Computed values

Task: estimate the PBEsol result for BaSrHf2O6 in P4/mmm (on the lattice of BaSrTi2O6).
Answer: electron effective mass m* 0.41 m_e

Task: estimate the optB88-vdW result for Mg7S4Se3 in No. 160.
Answer: electron effective mass m* 0.23 m_e

Task: estimate the PBEsol result for NbTaNa2O6 in No. 146.
Answer: electron effective mass m* 0.71 m_e

Task: estimate the r²SCAN result for InAlGa2O6 in Cm.
Answer: electron effective mass m* 0.28 m_e

Task: estimate the r2SCAN+D3(BJ) result for Li2Bi2SO3 in Imm2.
Answer: electron effective mass m* 1.22 m_e

Task: estimate the LDA result for ordered GaP0.375As0.625 in No. 38.
Answer: electron effective mass m* 0.05 m_e

Q: What does revPBE+D3(BJ) give for GaBAsSb in R3m (remark: doubtful)?
A: The electron effective mass m* is 0.33 m_e.

Q: What does r²SCAN give for Hf3Ge3Si6N16 in No. 1?
A: The electron effective mass m* is 0.48 m_e.

Task: estimate the PBE+U result for H2CdSiO4 in No. 6.
Answer: electron effective mass m* 0.34 m_e

Q: What does LDA give for K3P in No. 194 (+1.8% [1-100]/[0001] shear strain)?
A: The electron effective mass m* is 0.14 m_e.

Q: What does r²SCAN give for Ga2AlN3 in P3m1?
A: The electron effective mass m* is 0.22 m_e.

Q: What does LDA give for Sr2SCl2 in No. 72 (remark: doubtful: it relaxed to a cell whose proportions differ from the given one's by over 8%)?
A: The electron effective mass m* is 0.42 m_e.

Task: estimate the PBEsol result for AlGa4P4As in No. 160.
Answer: electron effective mass m* 0.37 m_e

Q: What does optB88-vdW give for ScSiGeNbO8 in No. 119?
A: The electron effective mass m* is 2.27 m_e.

Q: What does GLLB-SC give for Sn3S5Se in No. 156?
A: The electron effective mass m* is 0.40 m_e.

Q: What does PBE give for Al2GaInO6 in No. 164?
A: The electron effective mass m* is 0.29 m_e.

Q: What does PBE give for a sheet of ordered SnSe0.5Te0.5 (remark: doubtful: the k-points may have missed a band edge, or a crossing of bands)?
A: The electron effective mass m* is 0.10 m_e.

Q: What does PBE give for Be4HgTe5 in No. 82?
A: The electron effective mass m* is 1.08 m_e.

Task: estimate the r²SCAN result for GaBN2 in No. 25 (in the AlBN2 lattice).
Answer: electron effective mass m* 0.50 m_e

Q: What does PBEsol give for PbSrHf2O6 in Pmm2 (remark: doubtful)?
A: The electron effective mass m* is 1.06 m_e.

Task: estimate the PBE+D3(BJ) result for ordered InSe0.75S0.25 in No. 156.
Answer: electron effective mass m* 0.09 m_e

Task: estimate the PBEsol result for Sn3GeSi2N8 in No. 6 (external pressure of 2 GPa).
Answer: electron effective mass m* 0.26 m_e

Task: estimate the vdW-DF-cx result for ordered Sn0.75Si0.25O2 in No. 148 (+2% [11-20] uniaxial strain).
Answer: electron effective mass m* 0.13 m_e

Q: What does PBEsol give for HfAl2CaO6 in No. 123 (in the SrAl2HfO6 lattice)?
A: The electron effective mass m* is 0.57 m_e.